Simulation summary

Calculations on gaseous AsH2(OMe)⁺ (doublet, cation of: methoxyarsine) with ωB97X-D3(BJ) yield an As–H interatomic distance (central atom to ligand) of 1.510 Å, a distance between As and O of 1.704 Å, a H–As–H valence angle of 110 degrees, a smallest angle subtended at arsenic by its hydrogen and oxygen neighbours of 102 degrees and a maximum H-As-O angle of 108 degrees.